First-principles data

Al$_{2}$O$_{3}$ on the As-terminated In$_{0.5}$Ga$_{0.5}$As(001) surface, As atom (bonded to 1 As at 2.47 Å, 1 Ga at 2.51 Å and 2 In at 2.65 to 2.68 Å; bonded to the added As; 6.8 Å into the In0.5Ga0.5As from the interface) at As on Ga's site with added H (charge +1; 8.8 Å into the In0.5Ga0.5As from the interface) in a stack; HSE06 ΔSCF (remark: atoms' shifts narrowly missed their lab check; one small model of the interface; the alloy is an ordered stand-in); core-level As 3d binding-energy shift (relative to the mean line inside the In0.5Ga0.5As without the defect): 0.65 eV
CuAu-I ordered In$_{0.5}$Ga$_{0.5}$As in P$\bar{4}$m2, Sn$_{In}$-Zn$_{Ga}$ pair, In and Ga in alternate (001) planes (the real alloy is mostly random), charge 0, atom: As with 1 Ga at 2.48 Å, 1 Zn at 2.51 Å, 1 Sn at 2.60 Å and 1 In at 2.63 Å, 2.5 Å from the defect; PBEsol ΔSCF on r2SCAN geometries (remark: such values missed their lab check; one k-point can split like atoms by about 0.3 eV); core-level As 3d binding-energy shift (relative to the perfect crystal): 0.08 eV